Relaxed structures from a DFT study of interstitial H at the threading edge (a-type) dislocation in AlN (P63mc)

They can include metastable forms and reference structures, such as a clean host or a free molecule. Learned potentials proposed many of the starting structures, and made any amorphous part.

The defect in the perfect supercell (Al336HN336, charge -1), relaxed in r2SCAN:
673
Lattice="17.088 -18.8346 0 20.1949 18.8346 0 0 0 9.9566" pbc="T T T"
N 17.104 -17.032 1.886
N 15.541 -14.343 1.874
N 18.645 -14.346 1.885
N 21.75 -14.349 1.886
N 10.873 -11.655 1.884
N 13.982 -11.655 1.882
N 17.091 -11.655 1.884
N 20.196 -11.657 1.886
N 23.302 -11.659 1.887
N 9.321 -8.966 1.886
N 12.428 -8.965 1.885
N 15.536 -8.965 1.885
N 18.643 -8.966 1.886
N 21.749 -8.968 1.887
N 24.855 -8.969 1.887
N 7.769 -6.277 1.886
N 10.875 -6.276 1.886
N 13.982 -6.275 1.887
N 17.089 -6.275 1.887
N 20.195 -6.276 1.887
N 23.301 -6.278 1.887
N 26.407 -6.28 1.885
N 29.513 -6.282 1.884
N 6.217 -3.587 1.885
N 9.323 -3.586 1.887
N 12.429 -3.585 1.887
N 15.535 -3.585 1.887
N 18.642 -3.586 1.887
N 21.747 -3.586 1.887
N 24.853 -3.588 1.885
N 27.959 -3.589 1.882
N 31.067 -3.596 1.875
N 1.563 -0.895 1.875
N 4.666 -0.896 1.884
N 7.771 -0.896 1.886
N 10.876 -0.895 1.887
N 13.982 -0.895 1.888
N 17.088 -0.895 1.888
N 20.194 -0.895 1.887
N 23.3 -0.896 1.886
N 26.404 -0.896 1.884
N 29.507 -0.895 1.875
N 32.615 -0.902 1.882
N 35.739 -0.901 1.882
N 3.112 1.795 1.885
N 6.217 1.795 1.886
N 9.322 1.795 1.887
N 12.429 1.795 1.888
N 15.535 1.795 1.888
N 18.642 1.795 1.888
N 21.748 1.795 1.887
N 24.854 1.794 1.886
N 27.958 1.795 1.885
N 31.054 1.803 1.886
N 34.177 1.804 1.882
N 7.768 4.485 1.887
N 10.875 4.485 1.888
N 13.982 4.485 1.888
N 17.089 4.485 1.888
N 20.195 4.485 1.887
N 23.302 4.485 1.887
N 26.408 4.485 1.886
N 29.514 4.488 1.885
N 32.617 4.491 1.874
N 9.321 7.175 1.887
N 12.428 7.175 1.887
N 15.535 7.175 1.887
N 18.642 7.175 1.887
N 21.749 7.175 1.887
N 24.856 7.175 1.886
N 27.962 7.177 1.885
N 10.873 9.864 1.886
N 13.981 9.864 1.886
N 17.089 9.865 1.886
N 20.197 9.864 1.886
N 23.304 9.864 1.886
N 26.41 9.866 1.886
N 15.533 12.552 1.885
N 18.644 12.552 1.885
N 21.752 12.552 1.884
N 24.858 12.555 1.885
N 17.089 15.229 1.886
N 20.198 15.239 1.875
N 23.306 15.246 1.882
Al 13.982 -15.24 2.457
Al 17.088 -15.249 2.477
Al 20.192 -15.248 2.474
Al 12.428 -12.557 2.47
Al 15.536 -12.557 2.47
Al 18.641 -12.558 2.475
Al 21.747 -12.557 2.475
Al 10.875 -9.866 2.474
Al 13.982 -9.866 2.474
Al 17.088 -9.866 2.474
Al 20.195 -9.866 2.476
Al 23.301 -9.866 2.476
Al 26.408 -9.866 2.476
Al 9.321 -7.175 2.475
Al 12.428 -7.175 2.475
Al 15.535 -7.174 2.475
Al 18.642 -7.174 2.476
Al 21.748 -7.175 2.476
Al 24.855 -7.175 2.475
Al 27.963 -7.175 2.474
Al 4.661 -4.484 2.474
Al 7.768 -4.484 2.475
Al 10.875 -4.483 2.476
Al 13.982 -4.483 2.476
Al 17.089 -4.483 2.476
Al 20.195 -4.483 2.476
Al 23.302 -4.484 2.476
Al 26.41 -4.484 2.474
Al 29.517 -4.484 2.47
Al 3.107 -1.793 2.47
Al 6.214 -1.793 2.474
Al 9.321 -1.793 2.476
Al 12.428 -1.792 2.477
Al 15.535 -1.792 2.477
Al 18.642 -1.792 2.477
Al 21.749 -1.793 2.476
Al 24.856 -1.793 2.475
Al 27.963 -1.792 2.47
Al 31.063 -1.797 2.457
Al 34.177 -1.799 2.453
Al 1.552 0.897 2.477
Al 4.659 0.897 2.475
Al 7.766 0.898 2.476
Al 10.874 0.898 2.477
Al 13.982 0.899 2.477
Al 17.089 0.899 2.477
Al 20.196 0.899 2.477
Al 23.304 0.898 2.476
Al 26.411 0.897 2.475
Al 29.518 0.898 2.477
Al 32.619 0.9 2.453
Al 35.735 0.899 2.453
Al 6.212 3.587 2.476
Al 9.32 3.588 2.476
Al 12.428 3.589 2.477
Al 15.535 3.59 2.477
Al 18.643 3.59 2.477
Al 21.75 3.589 2.476
Al 24.858 3.588 2.475
Al 27.966 3.586 2.474
Al 31.071 3.586 2.477
Al 7.766 6.278 2.476
Al 10.874 6.279 2.477
Al 13.982 6.28 2.477
Al 17.089 6.281 2.477
Al 20.196 6.28 2.476
Al 23.304 6.279 2.476
Al 26.411 6.277 2.475
Al 29.518 6.277 2.474
Al 12.428 8.971 2.476
Al 15.536 8.972 2.476
Al 18.642 8.972 2.476
Al 21.749 8.97 2.476
Al 24.857 8.968 2.475
Al 27.964 8.968 2.475
Al 13.982 11.662 2.475
Al 17.089 11.663 2.474
Al 20.195 11.662 2.475
Al 23.303 11.66 2.474
Al 26.41 11.659 2.475
Al 15.536 14.352 2.477
Al 18.641 14.352 2.477
Al 21.748 14.35 2.47
Al 20.202 17.037 2.457
N 13.982 -15.22 4.342
N 31.047 -1.807 4.342
N 34.177 -1.793 4.343
N 32.623 0.897 4.343
N 35.73 0.897 4.343
N 20.218 17.028 4.343
N 17.086 -15.248 4.377
N 20.195 -15.247 4.374
N 18.642 -12.556 4.375
N 21.748 -12.556 4.375
N 12.427 -12.548 4.369
N 15.537 -12.548 4.369
N 10.874 -9.862 4.374
N 13.982 -9.86 4.373
N 17.09 -9.861 4.374
N 20.195 -9.865 4.376
N 23.301 -9.866 4.376
N 26.408 -9.867 4.376
N 9.322 -7.173 4.375
N 12.429 -7.172 4.375
N 15.536 -7.171 4.375
N 18.642 -7.173 4.376
N 21.748 -7.175 4.376
N 24.853 -7.176 4.375
N 27.96 -7.178 4.374
N 4.666 -4.486 4.373
N 7.77 -4.484 4.375
N 10.876 -4.482 4.376
N 13.982 -4.482 4.376
N 17.088 -4.482 4.376
N 20.194 -4.483 4.376
N 23.3 -4.485 4.375
N 26.404 -4.487 4.373
N 29.509 -4.49 4.369
N 3.116 -1.796 4.369
N 6.219 -1.794 4.374
N 9.323 -1.792 4.376
N 12.429 -1.792 4.377
N 15.535 -1.792 4.377
N 18.641 -1.792 4.377
N 21.747 -1.793 4.376
N 24.851 -1.794 4.374
N 27.954 -1.796 4.369
N 1.552 0.896 4.377
N 4.661 0.898 4.375
N 7.768 0.898 4.376
N 10.875 0.899 4.377
N 13.982 0.899 4.377
N 17.088 0.899 4.377
N 20.195 0.898 4.377
N 23.302 0.898 4.376
N 26.409 0.897 4.375
N 29.519 0.896 4.377
N 6.214 3.588 4.376
N 9.321 3.589 4.376
N 12.428 3.589 4.377
N 15.535 3.589 4.377
N 18.642 3.589 4.377
N 21.749 3.589 4.376
N 24.856 3.588 4.375
N 27.964 3.587 4.374
N 31.072 3.586 4.377
N 7.767 6.278 4.376
N 10.875 6.279 4.377
N 13.982 6.279 4.377
N 17.089 6.279 4.377
N 20.195 6.279 4.376
N 23.303 6.278 4.376
N 26.41 6.278 4.375
N 29.517 6.278 4.375
N 12.428 8.969 4.376
N 15.535 8.97 4.376
N 18.642 8.97 4.376
N 21.749 8.969 4.376
N 24.857 8.968 4.375
N 27.964 8.969 4.375
N 13.982 11.66 4.375
N 17.088 11.661 4.374
N 20.195 11.66 4.375
N 23.305 11.657 4.374
N 26.412 11.659 4.375
N 21.755 14.345 4.369
N 15.535 14.353 4.377
N 18.642 14.353 4.377
Al 32.61 -0.904 4.924
Al 35.744 -0.905 4.925
Al 34.177 1.81 4.924
Al 17.068 -17.053 4.98
Al 18.635 -14.356 4.966
Al 21.744 -14.353 4.965
Al 15.532 -14.348 4.959
Al 10.876 -11.659 4.962
Al 13.982 -11.659 4.96
Al 17.088 -11.659 4.963
Al 20.192 -11.662 4.965
Al 23.3 -11.661 4.965
Al 9.322 -8.969 4.964
Al 12.428 -8.968 4.963
Al 15.535 -8.968 4.963
Al 18.642 -8.968 4.964
Al 21.748 -8.97 4.965
Al 24.855 -8.969 4.965
Al 7.768 -6.278 4.964
Al 10.875 -6.277 4.965
Al 13.982 -6.277 4.965
Al 17.089 -6.277 4.965
Al 20.195 -6.278 4.965
Al 23.302 -6.278 4.965
Al 26.409 -6.278 4.964
Al 29.516 -6.277 4.963
Al 6.215 -3.587 4.963
Al 9.321 -3.586 4.965
Al 12.428 -3.586 4.965
Al 15.535 -3.586 4.966
Al 18.642 -3.586 4.966
Al 21.749 -3.586 4.965
Al 24.855 -3.587 4.964
Al 27.962 -3.587 4.96
Al 31.067 -3.585 4.959
Al 1.554 -0.9 4.959
Al 4.661 -0.897 4.963
Al 7.767 -0.896 4.965
Al 10.875 -0.896 4.966
Al 13.982 -0.895 4.966
Al 17.089 -0.895 4.966
Al 20.196 -0.895 4.966
Al 23.303 -0.896 4.965
Al 26.41 -0.897 4.963
Al 29.516 -0.9 4.959
Al 3.098 1.791 4.966
Al 6.21 1.793 4.965
Al 9.32 1.795 4.965
Al 12.428 1.796 4.966
Al 15.535 1.796 4.966
Al 18.643 1.796 4.966
Al 21.751 1.795 4.965
Al 24.86 1.794 4.965
Al 27.972 1.791 4.966
Al 31.091 1.782 4.98
Al 7.765 4.484 4.965
Al 10.874 4.486 4.966
Al 13.982 4.487 4.966
Al 17.089 4.487 4.966
Al 20.197 4.486 4.966
Al 23.305 4.485 4.965
Al 26.415 4.482 4.965
Al 29.524 4.479 4.965
Al 32.626 4.486 4.959
Al 9.32 7.175 4.965
Al 12.428 7.177 4.966
Al 15.536 7.179 4.966
Al 18.642 7.178 4.965
Al 21.75 7.177 4.965
Al 24.858 7.174 4.965
Al 27.966 7.173 4.964
Al 10.874 9.866 4.965
Al 13.983 9.87 4.965
Al 17.089 9.872 4.965
Al 20.195 9.87 4.965
Al 23.304 9.866 4.964
Al 26.411 9.865 4.964
Al 15.537 12.566 4.966
Al 18.641 12.566 4.966
Al 21.75 12.557 4.963
Al 24.856 12.556 4.963
Al 20.199 15.249 4.959
Al 23.303 15.247 4.96
Al 17.089 15.271 4.981
N 32.542 -0.944 6.78
N 35.812 -0.944 6.78
N 34.177 1.888 6.78
N 17.052 -17.062 6.875
N 18.637 -14.354 6.864
N 21.747 -14.351 6.864
N 15.541 -14.327 6.857
N 10.872 -11.651 6.862
N 17.092 -11.651 6.862
N 20.194 -11.66 6.864
N 23.301 -11.66 6.865
N 13.982 -11.65 6.86
N 9.321 -8.966 6.864
N 12.428 -8.964 6.863
N 15.536 -8.963 6.864
N 18.643 -8.965 6.864
N 21.748 -8.969 6.865
N 24.854 -8.97 6.865
N 7.769 -6.277 6.864
N 10.875 -6.275 6.865
N 13.982 -6.275 6.865
N 17.089 -6.275 6.865
N 20.195 -6.276 6.865
N 23.3 -6.279 6.865
N 26.406 -6.281 6.864
N 29.511 -6.285 6.862
N 6.219 -3.587 6.863
N 9.323 -3.586 6.865
N 12.429 -3.585 6.865
N 15.535 -3.585 6.866
N 18.641 -3.585 6.866
N 21.747 -3.586 6.865
N 24.851 -3.588 6.864
N 27.954 -3.592 6.861
N 31.053 -3.604 6.857
N 1.576 -0.902 6.857
N 4.67 -0.897 6.862
N 7.772 -0.896 6.864
N 10.876 -0.895 6.865
N 13.982 -0.895 6.866
N 17.088 -0.895 6.866
N 20.194 -0.895 6.866
N 23.298 -0.896 6.864
N 26.4 -0.897 6.862
N 29.494 -0.903 6.857
N 3.101 1.792 6.864
N 6.213 1.794 6.864
N 9.322 1.795 6.865
N 12.428 1.795 6.866
N 15.535 1.796 6.866
N 18.642 1.795 6.866
N 21.749 1.795 6.865
N 24.857 1.794 6.864
N 27.97 1.792 6.864
N 31.107 1.772 6.875
N 7.767 4.484 6.865
N 10.875 4.485 6.866
N 13.982 4.486 6.866
N 17.089 4.486 6.866
N 20.196 4.485 6.866
N 23.303 4.484 6.865
N 26.412 4.483 6.864
N 29.522 4.48 6.864
N 32.618 4.507 6.857
N 9.32 7.174 6.865
N 12.428 7.176 6.865
N 15.535 7.176 6.865
N 18.642 7.176 6.865
N 21.749 7.175 6.865
N 24.858 7.174 6.865
N 27.965 7.174 6.864
N 10.872 9.863 6.864
N 13.982 9.867 6.865
N 17.089 9.868 6.865
N 20.195 9.867 6.864
N 23.305 9.863 6.864
N 26.411 9.865 6.864
N 21.754 12.549 6.862
N 15.536 12.563 6.864
N 18.641 12.563 6.864
N 24.859 12.554 6.863
N 20.212 15.231 6.857
N 23.31 15.243 6.861
N 17.088 15.29 6.876
Al 17.071 -15.27 7.446
Al 13.982 -15.227 7.433
Al 12.426 -12.55 7.45
Al 15.537 -12.55 7.45
Al 29.512 -4.489 7.45
Al 3.114 -1.795 7.45
Al 27.957 -1.795 7.45
Al 31.053 -1.803 7.433
Al 1.526 0.894 7.446
Al 29.545 0.893 7.447
Al 31.087 3.565 7.446
Al 21.753 14.346 7.45
Al 15.546 14.377 7.447
Al 18.631 14.377 7.446
Al 20.213 17.031 7.433
Al 20.187 -15.252 7.452
Al 18.637 -12.563 7.451
Al 21.745 -12.559 7.454
Al 10.874 -9.864 7.453
Al 13.982 -9.863 7.452
Al 17.089 -9.864 7.453
Al 20.194 -9.868 7.453
Al 23.301 -9.867 7.454
Al 26.408 -9.866 7.454
Al 9.321 -7.174 7.454
Al 12.428 -7.174 7.454
Al 15.535 -7.173 7.454
Al 18.642 -7.174 7.454
Al 21.748 -7.176 7.454
Al 24.854 -7.176 7.454
Al 27.961 -7.176 7.453
Al 4.663 -4.485 7.452
Al 7.769 -4.484 7.454
Al 10.875 -4.483 7.454
Al 13.982 -4.483 7.455
Al 17.089 -4.483 7.455
Al 20.195 -4.483 7.455
Al 23.301 -4.484 7.454
Al 26.407 -4.485 7.452
Al 6.216 -1.793 7.453
Al 9.322 -1.792 7.454
Al 12.428 -1.792 7.455
Al 15.535 -1.792 7.455
Al 18.642 -1.792 7.455
Al 21.748 -1.792 7.454
Al 24.854 -1.793 7.453
Al 34.176 -1.65 7.476
Al 32.748 0.825 7.476
Al 35.606 0.825 7.475
Al 4.653 0.897 7.451
Al 7.765 0.898 7.454
Al 10.874 0.899 7.455
Al 13.982 0.899 7.455
Al 17.089 0.899 7.455
Al 20.197 0.899 7.455
Al 23.305 0.898 7.454
Al 26.418 0.897 7.451
Al 6.21 3.587 7.454
Al 9.319 3.588 7.455
Al 12.428 3.59 7.455
Al 15.535 3.59 7.455
Al 18.643 3.59 7.455
Al 21.751 3.589 7.455
Al 24.86 3.587 7.454
Al 27.972 3.583 7.452
Al 7.766 6.278 7.454
Al 10.874 6.28 7.455
Al 13.982 6.281 7.455
Al 17.089 6.282 7.455
Al 20.196 6.281 7.454
Al 23.304 6.279 7.454
Al 26.413 6.276 7.453
Al 29.521 6.271 7.451
Al 12.429 8.972 7.454
Al 15.536 8.974 7.454
Al 18.642 8.974 7.454
Al 21.749 8.971 7.453
Al 24.858 8.967 7.454
Al 27.965 8.966 7.453
Al 13.985 11.667 7.452
Al 17.089 11.67 7.452
Al 20.192 11.667 7.451
Al 23.304 11.658 7.453
Al 26.411 11.658 7.453
H 34.177 0.001 8.043
N 13.982 -15.24 9.342
N 17.095 -15.238 9.348
N 12.428 -12.548 9.35
N 15.536 -12.548 9.35
N 3.115 -1.796 9.35
N 27.955 -1.796 9.35
N 31.064 -1.797 9.342
N 1.565 0.898 9.348
N 29.505 0.898 9.348
N 31.064 3.597 9.348
N 15.53 14.341 9.348
N 18.647 14.341 9.348
N 21.755 14.346 9.35
N 20.201 17.038 9.342
N 20.198 -15.245 9.353
N 18.644 -12.552 9.352
N 21.749 -12.556 9.354
N 10.875 -9.861 9.352
N 13.982 -9.86 9.352
N 17.089 -9.861 9.353
N 20.196 -9.864 9.354
N 23.301 -9.866 9.354
N 26.408 -9.867 9.354
N 9.322 -7.173 9.354
N 12.429 -7.172 9.354
N 15.536 -7.171 9.354
N 18.642 -7.172 9.354
N 21.748 -7.175 9.354
N 24.853 -7.176 9.354
N 27.959 -7.178 9.353
N 4.665 -4.486 9.352
N 7.77 -4.484 9.353
N 10.876 -4.482 9.354
N 13.982 -4.482 9.354
N 17.088 -4.482 9.355
N 20.194 -4.483 9.354
N 23.3 -4.485 9.354
N 26.405 -4.487 9.352
N 29.51 -4.489 9.35
N 6.219 -1.794 9.353
N 9.324 -1.793 9.354
N 12.429 -1.792 9.355
N 15.535 -1.792 9.355
N 18.641 -1.792 9.355
N 21.747 -1.793 9.354
N 24.851 -1.794 9.353
N 34.177 -1.831 9.399
N 4.665 0.897 9.352
N 7.77 0.898 9.354
N 10.876 0.898 9.355
N 13.982 0.899 9.355
N 17.088 0.899 9.355
N 20.195 0.898 9.355
N 23.3 0.898 9.354
N 26.405 0.897 9.352
N 32.591 0.915 9.399
N 35.762 0.916 9.399
N 6.215 3.588 9.354
N 9.322 3.588 9.355
N 12.428 3.589 9.355
N 15.535 3.589 9.355
N 18.642 3.589 9.355
N 21.748 3.588 9.354
N 24.855 3.588 9.354
N 27.961 3.589 9.353
N 7.767 6.278 9.354
N 10.874 6.278 9.355
N 13.982 6.279 9.355
N 17.089 6.279 9.355
N 20.195 6.278 9.354
N 23.302 6.278 9.354
N 26.409 6.279 9.353
N 29.515 6.282 9.351
N 12.427 8.968 9.354
N 15.535 8.968 9.354
N 18.642 8.968 9.354
N 21.75 8.968 9.354
N 24.857 8.968 9.354
N 27.963 8.97 9.353
N 13.979 11.656 9.352
N 17.088 11.657 9.353
N 20.198 11.656 9.352
N 23.306 11.657 9.353
N 26.412 11.659 9.353
Al 17.102 -17.033 9.942
Al 15.536 -14.352 9.931
Al 21.746 -14.351 9.942
Al 18.64 -14.349 9.939
Al 10.875 -11.659 9.94
Al 13.982 -11.659 9.939
Al 17.088 -11.659 9.94
Al 20.194 -11.66 9.942
Al 23.301 -11.66 9.943
Al 9.322 -8.968 9.942
Al 12.428 -8.968 9.942
Al 15.535 -8.968 9.942
Al 18.642 -8.968 9.943
Al 21.748 -8.969 9.943
Al 24.855 -8.969 9.943
Al 7.768 -6.278 9.943
Al 10.875 -6.277 9.943
Al 13.982 -6.277 9.943
Al 17.089 -6.277 9.943
Al 20.195 -6.277 9.943
Al 23.302 -6.278 9.943
Al 26.409 -6.278 9.942
Al 29.516 -6.278 9.941
Al 6.214 -3.587 9.942
Al 9.321 -3.586 9.943
Al 12.428 -3.586 9.944
Al 15.535 -3.586 9.944
Al 18.642 -3.586 9.944
Al 21.749 -3.586 9.943
Al 24.856 -3.587 9.942
Al 27.963 -3.587 9.939
Al 31.072 -3.587 9.931
Al 1.553 -0.895 9.931
Al 4.661 -0.897 9.941
Al 7.768 -0.896 9.943
Al 10.875 -0.896 9.944
Al 13.982 -0.895 9.944
Al 17.089 -0.895 9.944
Al 20.196 -0.895 9.944
Al 23.303 -0.896 9.943
Al 26.41 -0.897 9.941
Al 29.518 -0.895 9.931
Al 32.628 -0.894 9.941
Al 35.726 -0.894 9.94
Al 3.107 1.792 9.94
Al 6.213 1.794 9.942
Al 9.32 1.795 9.944
Al 12.428 1.795 9.944
Al 15.535 1.796 9.944
Al 18.643 1.796 9.944
Al 21.75 1.795 9.944
Al 24.858 1.794 9.942
Al 27.964 1.792 9.94
Al 31.057 1.801 9.942
Al 34.177 1.788 9.94
Al 7.766 4.484 9.943
Al 10.874 4.486 9.944
Al 13.982 4.486 9.944
Al 17.089 4.487 9.944
Al 20.196 4.486 9.944
Al 23.304 4.485 9.943
Al 26.412 4.484 9.942
Al 29.519 4.485 9.939
Al 32.622 4.482 9.931
Al 9.32 7.175 9.944
Al 12.428 7.177 9.944
Al 15.535 7.178 9.944
Al 18.643 7.178 9.944
Al 21.75 7.176 9.943
Al 24.858 7.174 9.943
Al 27.965 7.175 9.942
Al 10.874 9.866 9.943
Al 13.981 9.868 9.942
Al 17.089 9.869 9.943
Al 20.196 9.868 9.942
Al 23.303 9.866 9.942
Al 26.41 9.866 9.942
Al 15.533 12.558 9.94
Al 18.644 12.559 9.94
Al 21.749 12.557 9.94
Al 24.856 12.556 9.942
Al 17.088 15.232 9.942
Al 20.193 15.248 9.931
Al 23.302 15.247 9.939
